Simulation summary

DFT (PBEsol) gives Hf4MoPd (space group P4/mmm) a density of states within about 0.4 eV of the Fermi level of 1.137 states/eV per atom.
DFT (PBEsol) predicts that Sr₃CaSe₄ (space group #221) has a mean electron mass of 0.37 electron masses.
HSE06 hybrid DFT predicts that the (100) face of Pt₈In (space group #139) (4.2 Å thick film) has a density of states within about 0.2 eV of the Fermi level of 0.899 states/eV per atom.
r²SCAN+SOC predicts that the point defect V_{Sn}× in Y₄SnPTe₂ (space group #10) (32-site supercell) has a density of states within about 0.4 eV of the Fermi level of 0.380 states/eV per atom.
r²SCAN+rVV10 gives Na₂ZrTeO₆ (space group #148) an onset of strong absorption (10 per μm) of 4.953 eV, a reflectance at 589 nm of 10.63 %, a refractive index at 589 nm of 1.967, an extinction coefficient at 589 nm of 0.000, a refractive index at 193 nm of 2.488 and an extinction coefficient at 193 nm of 1.088.
DFT (PBEsol) gives the point defect Cl_{Se} (site 1 of 2) in LaIr₄Se₈ (space group #166) (site fraction 1/16) a substitution energy of -0.49 eV.
HSE06 hybrid DFT predicts that the (100) face of In₂TiO₃ (space group #62) (6.0 Å thick film) has a calculated smallest direct gap of 2.933 eV.
DFT (PBEsol) gives a (100) surface slab of Ta₆Ru₅Rh (~12 Å thick ({110} of the parent tetragonal lattice)) a lattice constant a of 4.282 Å, a lattice constant b of 6.972 Å, a mean distance to the nearest neighbour of 2.624 Å and a height between the outermost atoms of 10.53 Å.
r²SCAN+rVV10 predicts that the (010) surface of Ni3Te2Se4 (space group C2/m) (3.7 Å film) has a work function of 4.95 eV.
r2SCAN meta-GGA predicts that the point defect V_{As}× in GaB₂As₂Sb (space group #8) (30-atom cell, μi = μi(pure element)) (remark: doubtful: a label or description may not fit the structure that was computed) has a defect formation energy of 0.46 eV.
HSE06 hybrid DFT predicts that the point defect Vac_{V}× in NiV₂F₁₂ (space group #2) (45-site supercell) has a calculated gap between filled and empty levels of 1.625 eV and a largest spin moment on one atom of 1.950 μB.
DFT (PBEsol) predicts that the point defect V_{Al}× (site 5 of 5) in InAl₅Sb₆ (space group #6) (24-atom cell, μi = μi(pure element)) (remark: doubtful) has a defect formation energy of 2.35 eV.
DFT (PBEsol) gives NbVB₂ (space group #6) a volume of 10.1 Å³ per atom.
HSE06 hybrid DFT predicts that the (001) surface of Ag4Si (space group P-421c) (8.6 Å film) (remark: doubtful: it includes the strain energy of another functional's geometry) has a surface energy of 1.09 J/m².
r2SCAN meta-GGA predicts that the point defect V_{K}× in K₂ZnTe₂ (space group #15) (30-atom cell, μi = μi(pure element)) has a defect formation energy of 3.17 eV.
HSE06 hybrid DFT predicts that the (010) surface of FeP4 (space group C2221) (10.1 Å film) has an ionization potential of 4.89 eV.
DFT (PBEsol) gives the (0001) face of Nb₄W₃ (space group #166) (13.0 Å thick film) a work function of 4.25 eV.
r2SCAN meta-GGA predicts that the (110) face of Heusler ScPd₂Ga (6.7 Å thick film) has a work function of 4.12 eV.
DFT (PBEsol) predicts that the (110) surface of Nb2MoZn (space group P4/mmm) (11.5 Å film) has a density of states within about 0.2 eV of the Fermi level of 0.770 states/eV per atom.
SevenNet-0 (machine-learned potential) predicts that Ga substituting for Si (next to 6 Pd and 3 Zr) in ZrPdSi (space group P31m) (1 in 9) has a substitution energy of 0.55 eV.
HISS+SOC gives the (101) face of Nb₂WSi₂ (space group #127) (9.3 Å thick film) a work function of 3.98 eV.
MACE-MPA-0 (machine-learned potential) predicts that Nb₅CrW₄ (space group #8) has a highest zone-centre vibration of the computed cell of 250.8 cm⁻¹ and an energy of mixing from Cr3W2 and Nb3W2 in the C2/m structure of 1.672 meV/atom.
r²SCAN+SOC gives the point defect V_{Mg}× in MgIr₂Sn₂ (space group #59) (30-atom cell, μi = μi(pure element)) (remark: doubtful: it includes the strain energy of another functional's geometry) a defect formation energy of 2.40 eV.
MACE-MPA-0 (machine-learned potential) gives Ta2Co (space group I4/mcm) an energy of formation of -0.26 eV per atom.